DFT results

Compound	Space group	Case	Functional	Remark	Result
an extra In atom in amorphous TiB2	-	relaxed from the largest voids, mean over sites	RPBE on r2SCAN geometries	the same calculation in r2SCAN missed its lab check; a learned potential made the glass; some hops end in hardly any well; the glass settled further at some sites; single hops understate the barrier to diffusion	lowest barrier for a single hop 3.03 eV
amorphous indium gallium zinc oxide with an atomic ratio of In:Ga:Zn = 1:3:2	-	In atom (bonded to 6 O; 3.80 Å from the defect) at an O vacancy (charge +2; the missing O was bonded to 1 In, 2 Ga and 1 Zn; nearest metals In at 2.1 Å, Zn at 2.3 Å, Ga at 2.4 Å, Ga at 2.4 Å and In at 2.8 Å)	LAK on r2SCAN geometries	such values missed their lab check, which had only other elements; a learned potential made the glass	quadrupole coupling constant C_Q of ¹¹⁵In 48 MHz
otherwise adsorbate-free Ge(001)-(2×1)	-	reaction NH* → N* + H* (decomposition of an adsorbed fragment; the group's H moves to a surface Ge atom that is two bonds from its site) bridging the two atoms of one dimer (Ge and Ge), 2.56 nm² cell	r2SCAN+rVV10	a state with two lone dangling bonds may have a lower, spin-polarized form; other bonds change too; the surface rearranged as it relaxed	ΔZPE of reaction -0.09 eV
O-covered Pt(111) (0.25 ML, fcc sites, 2×2)	-	C atom (in C10H9Ru; bonded to 2 C and Ru, and to Pt of the surface) of the adsorbed product of the step RuCp2 → C10H9Ru* + H* (RuCp2 dissociates at a C-H bond of a ring), coverage 0.94 per nm²	PBEsol ΔSCF on r2SCAN+rVV10 geometries	not checked against measurements; the program warned about the relaxation's electronic state; the product may have lower forms	EB(C 1s) + Φ(adsorbate-free surface) − EB(C 1s, C bonded to H, 2 C and Ru in RuCp2 gas) 0.12 eV
H3PO4-assisted hydrolysis of the Si–O bond in the SiGe cluster model SiH2(GeH3)-OH in aqueous solution	-	3 further explicit waters, etchant at 1 mol/L, associative path	r2SCAN-D4/SMD//B3LYP-D4	this method missed its lab check	ΔG‡(25 °C, largest rise from reactants or any earlier minimum) 59.8 kJ mol⁻¹; decadic logarithm of the Eyring–Polanyi rate per bond in s⁻¹ at 25 °C with etchant at 1 mol dm⁻³ 2.3
substitutional Rh on the Ti site in amorphous TiSi	-	mean over sites	RPBE on r2SCAN geometries	not checked against measurements; a learned potential made the glass; some hops don't start from their lowest state; some hops differ from the host atom's; sites were chosen for an easy hop of the host's atom	vacancy binding energy, Eb, with a neighbouring Ti vacancy (positive if attractive) -0.30 eV; vacancy-hop activation energy relative to Ti self-diffusion (migration barrier difference minus binding energy) 0.09 eV
nickel disilicide	Fm-3m, cubic	O bound to the Ni vacancy	RPBE on rescaled r2SCAN geometries	not checked against measurements	log₁₀(N_vac/N_host) for a trapped O fraction of 0.5 at T = 100 °C -13.9; log₁₀(N_vac/N_host) for a trapped O fraction of 0.5 at T = 400 °C -8.0; log₁₀(N_vac/N_host) for a trapped O fraction of 0.5 at T = 800 °C -5.2
bare copper (111) substrate	-	band of the rock of CH3 bonded to Si (mixed with the antisymmetric Si-C stretch of CH3 bonded to Si; the 2nd highest in wavenumber of 3 such; 2 modes per cell) at the reacting site after the step SiMe3(NMe2) → SiMe3* + NMe2*, 0.9 nm² cell	r2SCAN+rVV10	the product may have lower forms	participation of the named motion in the band 70 %
Si(100)-(2×1), with one H on each dimer atom	-	reaction Si-H* + Co(iPr-amd)2 → Si-Co(iPr-amd)* + HiPr-amd (ligand exchange on a hydrogen-ended surface; iPr-amd = N,N'-diisopropylacetamidinato), 1.18 nm² cell	HSE06-D3(BJ)//r2SCAN+rVV10	not checked against measurements; a structure isn't fully relaxed	ΔE_ads before reaction (negative if bound) -0.98 eV; reaction energy from separated reactants to separated products 0.40 eV; reaction energy from separated reactants to separated products, best site found 0.35 eV; product-complex energy relative to the separated reactants (products adsorbed, not yet desorbed) -1.21 eV
hafnium	P6_3/mmc, hexagonal	silver diffusing interstitially	r2SCAN	not checked against measurements; too small to resolve in some methods; activation energies built on it missed their lab check	3D migration barrier 0.14 eV
amorphous In-Zn oxide (In:Zn = 1:2)	-	O atom (bonded to 2 In and 2 Zn; 3.10 Å from the defect) at interstitial H (charge +1; as a hydroxyl; nearest metals Zn at 2.5 Å, Zn at 2.6 Å, Zn at 2.6 Å, Zn at 2.7 Å and Zn at 2.9 Å)	r2SCAN	not checked against measurements; a learned potential made the glass; without the cell's charged background, about 0.2 eV higher per unit of positive charge; with the core hole its sign may differ	O 1s binding energy shift without final-state effects, relative to the O average in the defect-free film 0.18 eV; defect-induced initial-state shift in the O 1s binding energy of the same atom 0.09 eV
bare Ru(0001)	-	band of the rock of CH3 bonded to C (mixed with the C-C stretch of CH3 bonded to C; the 3rd highest in wavenumber of 5 such; 4 modes per cell) at the reacting site after the step SiH3(NiPr2) → SiH3* + NiPr2*, 1.0 nm² cell	PBEsol	such values missed their lab check in r2SCAN+rVV10; the product may have lower forms	intensity-weighted band center in the harmonic approximation 864 1/cm
non-crystalline InGaZnO4 formed by cooling at 3 kelvin per picosecond	-	O atom (neighbours Ga at 1.81 Å (which has 4 O), In at 2.13 Å (6 O), In at 2.20 Å (5 O), In at 2.63 Å (5 O); 2.5 Å from the defect) at an O vacancy (charge 0; the missing O was bonded to 2 In and 1 Ga; nearest metals Ga at 1.5 Å, In at 1.8 Å, In at 2.4 Å, Zn at 3.2 Å and Zn at 3.2 Å)	LAK with a full core hole on r2SCAN geometries	such values missed their lab check; a learned potential made the glass	change in oxygen K-edge X-ray absorption onset energy from that of the same atom without the defect -0.19 eV; shift in the center of gravity of the O K-edge absorption relative to the same atom without the defect -0.12 eV
amorphous Ga-Zn oxide (Ga:Zn = 1:1)	-	O atom (bonded to 3 Ga; 2.37 Å from the defect) at an O vacancy holding one H (charge -1; as H on metal; the missing O was bonded to 2 Ga and 1 Zn; nearest metals Ga at 1.4 Å, Ga at 2.0 Å, Zn at 2.0 Å, Ga at 3.3 Å and Ga at 3.5 Å)	LAK on r2SCAN geometries	such values missed their lab check; a learned potential made the glass; metals trap two of the electrons; includes a lasting rearrangement of the glass	electric quadrupole coupling constant C_Q of the O-17 nucleus 5.42 MHz
Zn-substituted ZrSi2(021) (Si-terminated, one Si → Zn, site depth 0.4 Å)	-	axes c < a < b	rev-vdW-DF2	-	vertical position of Zn above the clean surface's outermost atoms -0.58 Å; Δr(Zn) relative to the lattice site 0.25 Å; nearest-neighbor Zn–Si distance 2.51 Å; nearest-neighbor Zn–Zr distance 2.82 Å; q_Bader(Zn) -0.20 e; maximum host-atom displacement Δr_max 0.10 Å
F-terminated m-ZrO2(-111) (18.0 F nm⁻²)	-	ligand transfer F* + SOCl2 → Cl* + SOFCl, which hands Cl to a top Zr atom (originally bonded to 5 F and 3 O), 1.33 nm² cell	r2SCAN+rVV10	not checked against measurements; other bonds change too; the ligand ends on another atom; the starting site has a lower form; the surface is metastable, as it has a lower form	reaction energy from the separated reactants to the separated products 0.37 eV